Simulation summary

According to r²SCAN on HSE06 geometries, a nearest-neighbor Lu_{Hf}–S_{O} pair in monoclinic HfO₂ (charge 0, spin 1/2, on the O site with 3 Hf at a mean 2.08 Å, about C1 symmetry, nucleus: O with 2 Hf at 2.02 to 2.08 Å and 1 Lu at 2.17 Å, 3.06 Å from the atom with the most spin) (remark: this charge is never the stable one) has a ¹⁷O quadrupolar coupling constant C_Q of -1.15 MHz and a site spin magnetisation (Voronoi-cell integration) of 0.022 electrons.
At the r²SCAN on HSE06 geometries level, a nearest-neighbor N_{O}–Sc_{Zr} pair in monoclinic ZrO₂ (#14) (charge +1, spin 1/2, on the O site with 3 Zr at a mean 2.09 Å, about C1 symmetry, nucleus: O with 3 Zr at 2.06 to 2.13 Å, 2.75 Å from the atom with the most spin) shows a ¹⁷O quadrupolar coupling constant C_Q of -0.74 MHz and a site spin magnetisation (Voronoi-cell integration) of 0.028 electrons.
According to r²SCAN on HSE06 geometries, Si on Al's site next to Si on Al's site in theta-Al2O3 (C2/m) (charge -1, spin 1/2, on the Al site with 4 O at a mean 1.77 Å and the Al site with 6 O at a mean 1.93 Å, about Cs symmetry, nucleus: O with 4 Al at 1.82 to 2.00 Å, 3.71 Å from the atom with the most spin, mean of 2 alike) (remark: this charge is never the stable one) has a ¹⁷O quadrupolar coupling constant C_Q of -0.94 MHz and a site spin magnetisation (Voronoi-cell integration) of 0.032 electrons.
At the r²SCAN on HSE06 geometries level, Al on Hf's site next to C on O's site in HfZrO4 (Pc) (polar orthorhombic phase, Hf and Zr in alternate (001) planes, charge 0, spin 1/2, on the O site with 2 Hf and 1 Zr at a mean 2.11 Å, about C1 symmetry, nucleus: O with 2 Zr at 2.03 to 2.15 Å and 1 Hf at 2.07 Å, 2.74 Å from the atom with the most spin) shows a ¹⁷O quadrupolar coupling constant C_Q of 1.29 MHz and a site spin magnetisation (Voronoi-cell integration) of 0.031 electrons.